With PBEsol ΔSCF on r²SCAN+rVV10 geometries, we obtain for a Mo atom (bonded to 6 F, and to O of the surface) of intact adsorbed MoF6 on clean anatase TiO₂(101) (at a coverage of 0.86/nm²) (remark: its lab check passed, but had no case like this; its calibration, in a metal, may not carry over; at best metastable, as a reacted form is lower; less sure, as electrons probably drifted into a level that the hole pulls down; functionals disagree widely; less sure for a transition metal in a compound) a core-level Mo 3d5/2 binding energy (from the vacuum level of the adsorbate-free surface, calibrated to one measured line) of 239.67 eV. With PBEsol ΔSCF on r²SCAN+rVV10 geometries, we obtain for a surface Mo atom (bonded to O and 10 Mo, and to O of the adsorbate; 1.1 Å below the adsorbate-free surface's top heavy atom) beside reacted dicobalt hexacarbonyl tert-butylacetylene (rearranged) on O-covered Mo(110) (0.50 ML, threefold sites, 2×1) (at a coverage of 0.55/nm²) (remark: its lab check passed, but had no case like this; other products may be lower) a core-level Mo 3d5/2 binding energy (from the Fermi level, calibrated to one measured line) of 228.21 eV and a core-level Mo 3d5/2 binding-energy shift (relative to the substrate's own line) of 0.31 eV. With r²SCAN ΔSCF on r²SCAN+rVV10 geometries, we obtain for a Mo atom (bonded to 6 F, and to O of the surface) of intact adsorbed MoF6 on hydroxylated hexagonal La₂O₃(0001) surface at a coverage of 10.0 OH nm⁻² (at a coverage of 0.83/nm²) (remark: its lab check passed, but had no case like this; one of several forms of this termination; the surface is metastable, as it has a lower form; its calibration, in a metal, may not carry over; a bond of the surface opens; a little less sure, as it converged slowly; less sure for a transition metal in a compound) a core-level Mo 3d5/2 binding energy (from the vacuum level of the adsorbate-free surface, calibrated to one measured line) of 237.50 eV. Calculations on a Mo atom (in a molecule with no bond to the surface; bonded to 12 C) of intact adsorbed Mo(C6H6)2 on amorphous Al₂O₃ with 7.2 OH groups/nm² (at a coverage of 0.90/nm²) with PBEsol ΔSCF on r²SCAN+rVV10 geometries (remark: its lab check passed, but had no case like this; one small patch, and a learned potential made the glass; the surface is metastable, as it has a lower form; its calibration, in a metal, may not carry over; less sure for a transition metal in a compound) yield a core-level Mo 3d5/2 binding energy (from the vacuum level of the adsorbate-free surface, calibrated to one measured line) of 231.99 eV. With HSE06 ΔSCF on r²SCAN+rVV10 geometries, we obtain for a Mo atom (in ClMoO2; bonded to 2 O and Cl, and to O of the surface) of reacted MoO2Cl2 (split into ClMoO2 (on O and Y) and Cl (on Y)) on fluorinated bixbyite Y2O3(111), with 3.1 bridging F per nm² (coverage 0.52 per nm²) (remark: its lab check passed, but had no case like this; its calibration, in a metal, may not carry over; other products may be lower; less sure, as electrons probably drifted into a level that the hole pulls down; functionals disagree widely; less sure for a transition metal in a compound) a core-level Mo 3d5/2 binding energy (from the vacuum level of the adsorbate-free surface, calibrated to one measured line) of 238.26 eV. With r²SCAN ΔSCF on r²SCAN+rVV10 geometries, we obtain for a Mo atom (in ClMoO2; bonded to 2 O and Cl, and to 3 Au of the surface) of the adsorbed product of the step MoO2Cl2 → MoO2Cl* + Cl* on uncovered (111) face of gold (at a coverage of 0.86/nm²) (remark: its lab check passed, but had no case like this; the real surface's full reconstruction is left out; its calibration, in a metal, may not carry over; the product may have lower forms; less sure for a transition metal in a compound) a core-level Mo 3d5/2 binding energy (from the Fermi level, calibrated to one measured line) of 229.93 eV. With PBEsol ΔSCF on r²SCAN geometries, we obtain for a Mo atom (bonded to 1 O at 2.21 Å, 9 Mo at 2.59 to 3.25 Å and 1 Al at 2.75 Å; bonded to the added Al; in the electrode's outer plane) at Al on Mo's site (1.0 Å outside the electrode's outer plane) in a stack of a-Al₂O₃ between two Mo(110) contacts (6.2 extra O/nm²) (remark: atoms' shifts narrowly missed their lab check; one small model of the interface; the stack has a lower, rebuilt form) a core-level Mo 3d5/2 binding energy (from the Fermi level, calibrated to one measured line) of 227.88 eV, a core-level Mo 3d binding-energy shift (relative to the mean line inside the electrode without the defect) of -0.25 eV, an initial-state part of the Mo 3d shift (relative to the mean line inside the electrode without the defect) of -0.16 eV and a final-state (screening) part of the Mo 3d shift (relative to the mean line inside the electrode without the defect) of -0.09 eV. Calculations on a Mo atom (bonded to 5 Cl, and to 2 Si and 2 Ti of the surface) of intact adsorbed MoCl5 on clean C54-TiSi₂(001) slab (at a coverage of 0.64/nm²) with RPBE ΔSCF on r²SCAN+rVV10 geometries (remark: its lab check passed, but had no case like this; the thin slab distorts; the surface is metastable, as it has a lower form; its calibration, in a metal, may not carry over; at best metastable, as a reacted form is lower; about the mean of a spin-split line; less sure for a transition metal in a compound) yield a core-level Mo 3d5/2 binding energy (from the Fermi level, calibrated to one measured line) of 228.10 eV.